Calculated properties

ωB97X-D3(BJ) predicts that the reactant complex (RC) for the abstraction IrH(CO)4(g) + OH(g) → Ir(CO)4(g) + H2O(g) (spin doublet) has an entropy at 298 K and 1 bar relative to the separated reactants of -109.2 J/(mol K), a Ir-O distance (additional bond between the two reactants) of 2.43 Å, a Ir-O Mayer bond order (additional bond between the two reactants) of 0.37, a C-O distance (additional bond between the two reactants) of 2.33 Å, a C-O Mayer bond order (additional bond between the two reactants) of 0.14 and a total Hirshfeld charge on the first reactant's atoms of 0.29 e.

ωB97X-D3(BJ) gives the reactant complex of the gas-phase reaction Ti(N(CH3)2)4 + Si(OH)(NH2)3 → Ti(OSi(NH2)3)(N(CH3)2)3 + HN(CH3)2 (singlet; second reactant: a molecular model of a silanol on nitride; surface modeled: silicon nitride) an entropy at 298 K and 1 bar relative to the separated reactants of -192.2 J/(mol K) and a total Hirshfeld charge on the first reactant's atoms of 0.09 e.

ωB97X-D3(BJ) predicts that an intermediate of the gas-phase ligand exchange TiBr4 + AlH3 → TiHBr3 + AlH2Br (singlet, with both the old and the new bonds) has an entropy at 298 K and 1 bar relative to the separated reactants of -131.5 J/(mol K), a Ti-Al distance (additional bond between the two reactants) of 3.05 Å, a Ti-Al Mayer bond order (additional bond between the two reactants) of 0.23 and a total Hirshfeld charge on the first reactant's atoms of 0.07 e.

ωB97X-D3(BJ) gives the product complex of the gas-phase silylation Al(N(CH3)2)3 + SiH4 → Al(N(CH3)2)2(SiH3) + HN(CH3)2 (multiplicity: singlet) an entropy at 298 K and 1 bar relative to the separated reactants of -122.6 J/(mol K) and a total Hirshfeld charge on the first reactant's atoms of 0.08 e.

ωB97X-D3(BJ) predicts that the product complex (PC) of SiCl3(CH2CH2CH3)(g) + Si(OCH3)(OSiH3)3(g) → SiCl2(OCH3)(CH2CH2CH3)(g) + SiCl(OSiH3)3(g) (singlet; second reactant: a molecular model of a methoxy group; surface modeled: silica) has an entropy at 298 K and 1 bar relative to the separated reactants of -211.8 J/(mol K) and a total Hirshfeld charge on the first reactant's atoms of 0.04 e.

ωB97X-D3(BJ) gives an intermediate in the gas-phase ligand-exchange reaction MoCl5 + BH3 → MoHCl4 + BH2Cl (doublet, with both the old and the new bonds) an entropy at 298 K and 1 bar relative to the separated reactants of -155.4 J/(mol K), a Mo-B distance (additional bond between the two reactants) of 2.69 Å, a Mo-B Mayer bond order (additional bond between the two reactants) of 0.21, a total Hirshfeld charge on the first reactant's atoms of 0.16 e and a net spin population on the first reactant's atoms of 1.01.

ωB97X-D3(BJ) gives the reactant complex of the gas-phase oxidative addition Ru(dmbd)(CO)2 + NH3 → RuH(dmbd)(NH2)(CO)2 (singlet; dmbd: 2,3-dimethylbutadiene) an entropy at 298 K and 1 bar relative to the separated reactants of -150.9 J/(mol K) and a total Hirshfeld charge on the first reactant's atoms of -0.21 e.

ωB97X-D3(BJ) predicts that the reactant complex of the gas-phase protolysis Ir(acac)(cod) + HI → Ir(cod)I + Hacac (singlet; Hacac: acetylacetone (enol), acac: acetylacetonate, cod: 1,5-cyclooctadiene) has an entropy at 298 K and 1 bar relative to the separated reactants of -144.6 J/(mol K), a Ir-H distance (additional bond between the two reactants) of 1.84 Å, a Ir-H Mayer bond order (additional bond between the two reactants) of 0.30 and a total Hirshfeld charge on the first reactant's atoms of 0.18 e.

ωB97X-D3(BJ) gives the complex of HfF3I with AlFI2 formed when HfF4 and AlI3 exchange ligands in the gas phase (multiplicity: singlet) an entropy at 298 K and 1 bar relative to the separated reactants of -162.1 J/(mol K), a F-Al distance (additional bond between the two reactants) of 1.79 Å, a F-Al Mayer bond order (additional bond between the two reactants) of 0.65 and a total Hirshfeld charge on the first reactant's atoms of -0.05 e.

ωB97X-D3(BJ) predicts that an intermediate of the gas-phase ligand exchange Ru(C2H5)Cp(CO)2 + AlCl3 → Ru(C2H5)Cl(CO)2 + AlCpCl2 (2S+1 = 1, both reactant-side and product-side bonds present) has an entropy at 298 K and 1 bar relative to the separated reactants of -180.4 J/(mol K), a Ru-Cl distance (additional bond between the two reactants) of 2.52 Å, a Ru-Cl Mayer bond order (additional bond between the two reactants) of 0.42 and a total Hirshfeld charge on the first reactant's atoms of 0.09 e.

ωB97X-D3(BJ) predicts that the product complex of the gas-phase protolysis Cu(hfac)(vtms) + HCl → Cu(vtms)Cl + Hhfac (singlet; Hhfac: hexafluoroacetylacetone (enol), hfac: hexafluoroacetylacetonate, vtms: vinyltrimethylsilane, SiC5H12) has an entropy at 298 K and 1 bar relative to the separated reactants of -134.5 J/(mol K) and a total Hirshfeld charge on the first reactant's atoms of 0.24 e.

ωB97X-D3(BJ) predicts that the reactant complex (RC) for the abstraction TiI4(g) + SiH3(g) → TiI3(g) + SiH3I(g) (spin doublet) has an entropy at 298 K and 1 bar relative to the separated reactants of -99.1 J/(mol K), a total Hirshfeld charge on the first reactant's atoms of 0.06 e and a net spin population on the first reactant's atoms of 0.06.